First-principles data

At the DFT-r2SCAN level, Ag$_{2}$CuScY$_{2}$O$_{6}$ (C2) shows a static ε$_{r}$ of 11.3.
According to DFT-r2SCAN, Zn$_{2}$Be$_{3}$O$_{5}$ (R3m) has a static ε$_{r}$ of 9.3.
According to AM05, NiAs-type magnesium telluride (+1.5% biaxial strain in the (0001) plane) has a static ε$_{r}$ of 20.1. In experiments on unstrained MgTe (β, wurtzite, P63mc), the static permittivity is 6.1.
According to DFT-r2SCAN, TaLaBa$_{2}$O$_{6}$ (R-3) (remark: doubtful: two programs disagree under PBEsol) has a static ε$_{r}$ of 44.7. Experiment gives Ba(La0.5Ta0.5)O3 (alloy) a static permittivity of 37 (ceramic, microwave frequency).